| compound | system | functional | remark | result |
|---|---|---|---|---|
| amorphous Zn2SiO4 | reaction Zn-O + H2 → Zn-H + H-O of one molecule with one Zn-O bond, at one 1.87 Å bond picked as typical, with the attacked Zn bonded to 4 O, and the leaving O to 1 Si and 2 Zn at angles of 111° and 127° to the bond, in the product | r2SCAN+rVV10 | a learned potential made the glass; reducing the cations instead may be far more favourable | net Bader charge of the zinc atom under attack 1.11 e; Bader effective charge of the departing O atom -1.47 e; Bader charge of the molecule's attacking hydrogen -0.35 e; q_Bader(transferred H) 0.61 e |
| amorphous InGaZnO4 | reaction Zn-O + CH3OH → Zn-OCH3 + H-O of one molecule with one Zn-O bond, at one 1.99 Å bond picked for a low product, with the attacked Zn bonded to 5 O, and the leaving O to 1 Ga, 2 Zn and 1 In at angles of 88°, 104° and 137° to the bond, in the product | r2SCAN+rVV10 | a learned potential made the glass; other bonds change too; the molecule splits at another bond first; the attacked bond doesn't fully break | net Bader charge of the zinc atom under attack 1.32 e; Bader effective charge of the departing O atom -1.32 e; partial charge (Bader) on the molecule's O -1.23 e; q_Bader(transferred H) 0.65 e |
| amorphous ZnSnO3 | reaction Zn-O + H2O → Zn-OH + H-O of one molecule with one Zn-O bond, at one 2.06 Å bond picked as typical, with the attacked Zn bonded to 5 O, and the leaving O to 2 Sn and 2 Zn at angles of 104°, 109° and 110° to the bond, with the molecule beside it, before it reacts | r2SCAN+rVV10 | a learned potential made the glass; other bonds change too | net Bader charge of the zinc atom under attack 1.34 e; Bader effective charge of the departing O atom -1.27 e; partial charge (Bader) on the molecule's O -1.33 e; q_Bader(transferred H) 0.64 e |